Calculated properties

Crystal  Space group  Functional  ΔH_f [eV per atom]
CsNiO2  #15  r2SCAN+U  -1.22
NiRh2Al3  #123  r2SCAN  -0.99
BaZnSn2Se6  P1  r2SCAN  -0.89
KNd2CuSe4  #63  PBE  -1.51
Li3TlP2  #122  r2SCAN  -0.52
Ce2RuAl3  #194  r2SCAN  -0.57
BaMnPdAs2  #129  r2SCAN  -0.86
BiBr  #12  vdW-DF-cx  -0.45
Lu3Ni2TaO9  #9  r2SCAN+U  -3.02
Cs2CaSnBr6  Fm-3m  r2SCAN+rVV10  -1.78
BaPaUO6  #129  r2SCAN+U  -3.68
behierite (TaBO4)  -  r2SCAN+rVV10  -2.99